Simulation summary

Si at the Hf position in monoclinic ordered Hf₀.₅Zr₀.₅O₂ (space group Pc) (polar orthorhombic phase, Hf and Zr in alternate (001) planes, charge +1, spin 1/2, about C1 symmetry, nucleus: Si with 4 O at 1.62 to 1.70 Å and 1 Zr at 2.94 Å, part of the defect, 3.3 Å from the atom with the most spin) was studied in DD-PBE0 on HSE06 geometries (remark: the isotropic part lacks core polarization), where its isotropic ²⁹Si hyperfine parameter A_iso equals 0.55 MHz and its anisotropic part b of the silicon-29 hyperfine interaction (where A∥ = a + 2b) equals -0.34 MHz.
Within r²SCAN, Co at the Zr position in monoclinic ZrO₂ (space group P2₁/c) (net spin moment: 5 μB for charge +2, 4 μB for charge +1) (remark: the same atoms are lower as another defect; the spin is unsure; one charge would lose its carrier to a band; from an extrapolated curve; such values missed their lab check) is found to have a reorganisation energy λ for q = +2, starting at the q = +1 equilibrium geometry of 0.68 eV and a dimensionless Huang–Rhys coupling constant S for the defect relaxing in charge state +2 from its charge +1 geometry of 17.
The reaction Al* + 3 F* + 3 HBr(g) → Al vacancy + AlBr3(g) + 3 HF(g) at a top Al atom (originally bonded to 3 F and 3 O) on fluorinated α-Al₂O₃(0001), θ(F) = 10.2 nm⁻² (with surface reconstruction, 1.37 nm² surface cell) was studied in ωB97M-V//r2SCAN+rVV10 (remark: r2SCAN+rVV10 missed its lab check on which materials etch; the starting site has a lower form; the surface has many rebuilt forms, and lower ones may exist), where its ΔE_rxn per atom removed (overall reaction) equals 5.24 eV.
Within r2SCAN + Boltzmann transport with a constant mean free path, B2 YMg (space group Pm-3m) (r2SCAN structure) (remark: not checked against measurements) is found to have a three-axis average of the transverse orbital MR at a field-mean free path product of 100 T nm of 0.72 %, a three-axis average of the transverse orbital MR at a field-mean free path product of 1000 T nm of 14 %, a longitudinal Lorentz-force magnetoresistance Δρ/ρ0 (three-axis mean, B × mean free path = 100 T nm) of 0.37 % and a longitudinal Lorentz-force magnetoresistance Δρ/ρ0 (three-axis mean, B × mean free path = 1000 T nm) of 7.1 %.
Within rev-vdW-DF2, CH₃CHC/θ-CuAl₂(001) (Al-terminated) is found to have a minimum bond length from adsorbed-species carbon to surface aluminum of 1.99 Å, a maximum C-C bond length within the adsorbate of 1.51 Å and a C–H bond distance in the adsorbate of 1.10 Å.
Within r2SCAN+rVV10, MoO2Cl2 adsorbed on a full inhibitor layer of HCOOH (bound by HCOOH + NH2* → CHO2* + NH3; 4.3 per nm²) on a-Si₃N₄ slab terminated by NH₂ (4.3 nm⁻²) and NH (4.3 nm⁻²) (lateral cell area: 1.16 nm²) (remark: one patch of a glass that a learned potential made; the slab has a lower form) is found to have a shortest adsorbate–surface O–H distance (O of the adsorbate, H of the surface) of 1.99 Å, a shortest distance from the molecule's Mo to an inhibitor's O of 2.49 Å, a shortest adsorbate–surface Mo–N distance (Mo of the adsorbate, N of the surface) of 2.27 Å, a height of the precursor Mo atom above the topmost heavy atom of the undisturbed layer of -0.1 Å and a sum of the Bader net atomic charges over the adsorbed molecule of -0.19 e.
diamond (Fd-3m) with 0.781% of the C atoms replaced by N (1.4×10²¹ cm⁻³) (periodically repeated neutral impurity with 3m point symmetry, at the pure host's r2SCAN lattice constants, SOC not included) was studied in r²SCAN (remark: not checked against measurements), where its theoretical VBM-referenced mean energy of the in-gap impurity band (IB) for minority spin equals 4.14 eV, its theoretical minimum energy E_min of the impurity-derived minority-spin gap states (vs. VBM) equals 3.82 eV, its theoretical upper limit of the minority-spin band of impurity gap states above the valence-band maximum (VBM) equals 4.39 eV, its electron filling of the in-gap impurity band (minority spin) equals 0.0 %, its degree of localisation on N of the minority-spin impurity band in the gap equals 16 % and its percentage of the dopant-induced minority-spin band in the gap residing on the atoms next to nitrogen equals 37 %.
Within scalar-relativistic r2SCAN, an isolated pair of neutral Cu and Rh atoms (lowest electronic state found) is found to have a highest occupied molecular orbital (HOMO) energy at r = 1.3 Å of -4.52 eV, a highest occupied molecular orbital (HOMO) energy at r = 1.4 Å of -4.57 eV, a highest occupied molecular orbital (HOMO) energy at r = 1.5 Å of -4.62 eV, a highest occupied molecular orbital (HOMO) energy at r = 1.6 Å of -4.64 eV, a highest occupied molecular orbital (HOMO) energy at r = 1.8 Å of -4.53 eV and a highest occupied molecular orbital (HOMO) energy at r = 2 Å of -4.59 eV.
gaseous SiMe3(NC4H8) (name: trimethyl(pyrrolidino)silane) was studied in r2SCAN-D4//ωB97X-D3(BJ) (remark: not checked against measurements), where its vertical ionisation energy (VIE) equals 7.64 eV and its first adiabatic ionization energy equals 6.97 eV.
Within PBEsol ΔSCF on r2SCAN geometries, a defect pair of Mg at the Hf position and an O vacancy defect in monoclinic HfO₂ (charge -2, on the O site with 4 Hf at 2.14 to 2.25 Å, atom: Mg with 6 O at 2.02 to 2.44 Å, part of the defect) (remark: such values missed their lab check, which had only other elements; the frozen core may make Mg's shifts 10 to 20% too large) is found to have a Mg 2p core-level binding energy shift relative to substitutional Mg on the Hf site in charge state -2 of -0.21 eV.
the reaction CH2C(O)CHC(CH2)O* + O* → CH2C(O)CHC(CH)O* + OH* on Mo(321) was studied in harmonic transition-state theory on optB88-vdW//rev-vdW-DF2 (remark: the same calculation in rev-vdW-DF2 missed its lab check on barriers), where its lg(kf/s⁻¹) at 200 °C, site-normalised, unit coverages equals 0.2, its lg(kf/s⁻¹) at 300 °C, site-normalised, unit coverages equals 2.4, its lg(kf/s⁻¹) at 400 °C, site-normalised, unit coverages equals 4.0 and its log10 of the reverse rate constant in s⁻¹ at 300 °C, per site at unit coverages equals 3.0.
An O atom (bonded to 2 In and 1 Ga; 3.03 Å from the defect) at interstitial H (charge +1; as a hydroxyl; nearest metals Ga at 2.4 Å, Ga at 2.5 Å, Ga at 2.5 Å, Ga at 2.7 Å and In at 3.2 Å) in amorphous multicomponent oxide with In, Ga and Zn cations in a mole ratio of 1:3:2 was studied in r²SCAN (remark: such values missed their lab check; a learned potential made the glass), where its nuclear quadrupole coupling constant C_Q of ¹⁷O equals 5.69 MHz and its quadrupolar asymmetry parameter ηQ equals 0.83.